compound, system, theory, remark, result
subsurface N interstitial in Si-terminated RhSi(011) with the MnP structure, "axes b < a < c, the most weakly bound atom of an adsorbed layer of 10.1 N atoms/nm² (8 per cell), with the others left on the surface, most stable site 2.15 to 4.3 Å deep", RPBE on rescaled rev-vdW-DF2 geometries, "the same calculation in rev-vdW-DF2 missed its lab check on pure metals; a whole plane shifted sideways, so it may depend on the slab's size; metastable, as a structure with a displaced host atom lies lower; reference state: metastable, as a structure with a displaced host atom lies over 1 eV lower", energy relative to the N adatom 1.26 eV
bare TiO2-terminated tetragonal SrTiO3(001) after adsorption of 9.9 HF per nm², 1.21 nm² cell, HSE06//r²SCAN+rVV10, "a rebuilt layer, which a real surface needn't reach", "change in vacuum level on surface modification, aligned to the potential in the slab interior 1.03 eV"
a-In-Zn-O (cation ratio In:Zn = 1:5), "O atom (bonded to 1 In and 3 Zn; 3.09 Å from the defect) at interstitial H (charge -1; as H on metal; nearest metals Zn at 1.6 Å, Zn at 1.9 Å, Zn at 2.1 Å, Zn at 3.0 Å and Zn at 3.1 Å)", HSE06 on r²SCAN geometries, such values missed their lab check; a learned potential made the glass; usually not the lowest form at this charge, ¹⁷O NMR quadrupolar coupling parameter C_Q -2.93 MHz
amorphous In-Ga-Zn oxide (In:Ga:Zn = 2:1:1), "O atom (neighbours In at 2.05 Å (which has 5 O), In at 2.09 Å (6 O), In at 2.19 Å (6 O); 2.94 Å from the defect) at an O vacancy (charge 0; the missing O was bonded to 1 In, 2 Ga and 1 Zn; nearest metals Ga at 1.6 Å, Ga at 1.6 Å, In at 2.2 Å, Zn at 2.4 Å and In at 3.7 Å), 1 eV broadening, energy scale calibrated to ZnO's measured peak", r²SCAN with half a core hole, not checked against measurements; a learned potential made the glass, "σ_peak (O K-edge absorption, 1st of 2 peaks) 0.91 Mb; σ_peak (O K-edge, 2nd of 2 peaks) 0.98 Mb"